Computed values

Compound & Symmetry & System & Theory & Result & measured \\
\hline
TlHg & Pm-3m, No. 221 & (110)-oriented surface, 5.3-Å-thick slab & PBEsol & electronic density of states near the Fermi level (within about 0.2 eV) 0.538 states/eV per atom & - \\
Sn2Ge3Se2Te3 & R3m & (11-20) surface, 6.3 Å film & rMS-RPBEl & electron affinity (EA) 4.08 eV & - \\
Ag2Pd2Sr7 & Imm2, No. 44 & neutral silver vacancy defect (7-fold site), supercell size: 33 atoms & PBEsol & electronic density of states near the Fermi level (within about 0.4 eV) 0.618 states/eV per atom & - \\
AlCu2LaMg & I-4m2, No. 119 & (100)-oriented surface, 6.2-Å-thick slab & HSE06 & calculated band gap 0.00 eV & - \\
HgScRbBr6 & P312, No. 149 & - & HSEsol & calculated band gap 3.10 eV & - \\
zinc selenide & R3m, No. 160 & (11-20)-oriented surface, 8.0-Å-thick slab & PBEsol & E_vac − E_VBM 5.82 eV & ZnSe (phase not stated): ionisation energy 6.82 eV (photothreshold) \\
Ca4GeSe5 & I4 & - & B3LYP & calculated largest energy gap near the Fermi level 3.658 eV; calculated occupied-unoccupied gap 3.658 eV & - \\
Bi2Zn2Ba & I4/mmm, No. 139 & - & r2SCAN & unit-cell edge length a 5.079 angstrom; c lattice constant 11.01 angstrom; density 8.025 g cm⁻³; mean distance to the closest neighbouring atom 2.910 angstrom; separation of the closest pair of atoms 2.438 angstrom & - \\